- MgTiB₄ (space group P6/mmm): r2SCAN shortest B–B bond length 1.75 Å, first-neighbor distance r(Ti–B) 2.37 Å, first-neighbor distance r(Mg–B) 2.52 Å
- Sc₃Ag₃Sb₄ (space group I4̄3d): r2SCAN Vzz at the Sb nucleus -13.7 ×10²¹ V/m², electric field gradient asymmetry η at the antimony nucleus 0.00, magnitude of the Sb quadrupole coupling constant 180 MHz, highest Sb NQR frequency 54.1 MHz
- C12H10ClF3O3 (space group P-1): r²SCAN+rVV10 2p orbital population per C atom (occupied states) 2.6, centre of gravity of the occupied C 2p states with respect to the top of the valence band -5.22 eV, 1s orbital population per H atom (occupied states) 0.7, centre of gravity of the occupied H 1s states with respect to the top of the valence band -5.33 eV, 2p orbital population per O atom (occupied states) 4.3, centre of gravity of the occupied O 2p states with respect to the top of the valence band -4.32 eV
- C₁₀H₁₁MnO₃ (space group P2₁/m): r²SCAN+rVV10 second-order elastic constant C11 20.1 GPa, second-order elastic constant C12 10.5 GPa, second-order elastic constant C13 9.0 GPa, second-order elastic constant C22 21.6 GPa, second-order elastic constant C23 3.7 GPa, second-order elastic constant C33 22.6 GPa
- TlAgF₂ (space group Amm2): r²SCAN with spin–orbit coupling valence-band spin-splitting energy 57 meV, spin splitting ΔCB 9 meV, spin-splitting strength α in the conduction band 0.19 eV Å
- AgAlSe₂ (space group R3̄m): r²SCAN with spin–orbit coupling valence-band spin-splitting energy 0.00 meV, α (VB spin splitting) 0.00 eV Å, spin splitting ΔCB 0.00 meV, spin-splitting strength α in the conduction band 0.00 eV Å
- Cs₂CdI₃Cl (space group Immm): r²SCAN shifted to the HSE06 gap with spin–orbit coupling photon energy at which the direct absorption coefficient reaches 1 μm⁻¹ 2.88 eV, calculated onset–gap separation (E_onset − E_gap) 0.24 eV, photon energy at which the direct absorption coefficient reaches 10 μm⁻¹ 4.01 eV, direct-transition absorption coefficient α(589 nm) 0.00 per μm, η_max of an ideal 0.5 μm thick solar cell (direct transitions only) 5.5 %
- Y₃Fe₇Ga₂ (space group R3̄m): r2SCAN 4p orbital population per Ga atom (occupied states) 2.6, band center ε_4p − EF of occupied Ga states -3.00 eV
- Mg2CoH5 (space group I4mm): r²SCAN shifted to the HSE06 gap calculated onset–gap separation (E_onset − E_gap) 1.62 eV, photon energy at which the direct absorption coefficient reaches 10 μm⁻¹ 2.71 eV, direct-transition absorption coefficient α(589 nm) 0.00 per μm, η_max of an ideal 0.5 μm thick solar cell (direct transitions only) 2.8 %
- GeSiO4 (space group P3121): r²SCAN with spin–orbit coupling valence-band spin-splitting energy 0.00 meV, spin splitting ΔCB 0.00 meV
- Ca₃GaBi₃ (space group Pnma): r²SCAN+rVV10 band center ε_6p − EF of occupied Bi states -2.12 eV
- Sc₃CoCu (space group Fmmm): r2SCAN second-order elastic constant C11 175 GPa, second-order elastic constant C12 46.1 GPa, second-order elastic constant C13 45.4 GPa, second-order elastic constant C22 113 GPa, second-order elastic constant C23 71.7 GPa, second-order elastic constant C33 129 GPa
- C17H12BrFN2O2 (space group P-1): r²SCAN+rVV10 shifted to the HSE06 gap photon energy at which the direct absorption coefficient reaches 1 μm⁻¹ 3.08 eV, calculated onset–gap separation (E_onset − E_gap) 0.25 eV, photon energy at which the direct absorption coefficient reaches 10 μm⁻¹ 3.08 eV, direct-transition absorption coefficient α(589 nm) 0.00 per μm, η_max of an ideal 0.5 μm thick solar cell (direct transitions only) 3.2 %
- Zr₂BeP (space group P2₁/m): r2SCAN 4d orbital population per Zr atom (occupied states) 3.1, band center ε_4d − EF of occupied Zr states -1.90 eV, 3p orbital population per P atom (occupied states) 3.5, band center ε_3p − EF of occupied P states -4.47 eV
- Li₂CeVO₄ (space group I4̄m2): r²SCAN+U calculated band gap Eg 1.0 eV
- GdCo₂CmO₆ (space group Pmc2₁): r²SCAN+U magnitude of the Co quadrupole coupling constant 21.9 MHz, highest Co NQR frequency 4.45 MHz
- HfTe₂ (space group R3̄m): r²SCAN+rVV10 Vzz at the Hf nucleus -10.1 ×10²¹ V/m², electric field gradient asymmetry η at the hafnium nucleus 0.00, magnitude of the Hf quadrupole coupling constant 824 MHz, highest Hf NQR frequency 177 MHz, Vzz at the Te nucleus -3.70 ×10²¹ V/m², electric field gradient asymmetry η at the tellurium nucleus 0.00
- K₃Pr₂AcO₆ (space group C2/m): r2SCAN first-neighbor distance r(Pr–O) 2.45 Å, first-neighbor distance r(Ac–O) 2.53 Å, first-neighbor distance r(K–O) 2.81 Å
- Ac₃PdO₆ (space group P1̄): r2SCAN 2p orbital population per O atom (occupied states) 4.7, centre of gravity of the occupied O 2p states with respect to the top of the valence band -2.01 eV
- Sc₆Ge₂P₃Se (space group C2/m): r2SCAN bare plasma frequency ωpl 2.84 eV, vF,rms 4.94 ×10⁵ m/s, resistivity–mean free path product (ρλ) 31.5 ×10⁻¹⁶ Ω m², minimum plasma frequency 2.12 eV, maximum plasma frequency 3.61 eV, ρλ along the most favorable axis 18.7 ×10⁻¹⁶ Ω m²
- ZrCr₆P₄ (space group P6̄m2): r2SCAN first-neighbor distance r(Cr–P) 2.33 Å, first-neighbor distance r(Zr–P) 2.78 Å
- ScHfPdPt (space group F4̄3m): r2SCAN real permittivity ε′ at 633 nm -6.8, imaginary relative permittivity (2nk) at 633 nm 7.8
- Na₄Cu₃FeO₈ (space group R3̄m): HSE06 largest magnitude of the magnetisation integrated over one Fe-centred atomic sphere 4.05 μB, largest magnitude of the magnetisation integrated over one Cu-centred atomic sphere 1.06 μB, largest magnitude of the magnetisation integrated over one O-centred atomic sphere 0.46 μB
- Ag2BeSnS4 (space group I-42m): HSE06 calculated band gap Eg 1.4 eV